{"compound": "CH3NHCH2CH2N(CH3)CH3 adsorbed on Al-terminated NiAl(100)", "method": "RPBE//rev-vdW-DF2", "remark": "the same calculation in rev-vdW-DF2 missed its lab check", "Ead (negative = bound) [eV]": -0.62, "formation energy referenced to gas-phase CH4, NH3 and H2 [eV]": 5.45}
{"compound": "tetragonal P42/nmc phase of Hf0.5Zr0.5O2 with Al (3.12% of cation sites) and Gd (3.12% of cation sites), charge-balanced by vacancies on 1.56% of the O sublattice", "system": "zero stress, one Hf15Zr15AlGdO63 special quasirandom structure (SQS)", "method": "HSE", "remark": "not checked against measurements; the tetragonal cell is distorted, and is tetragonal only on average", "shortest lattice parameter of the pseudocubic cell [Å]": 5.079, "intermediate axis length of the pseudocubic unit cell [Å]": 5.082, "largest pseudocubic lattice parameter [Å]": 5.197}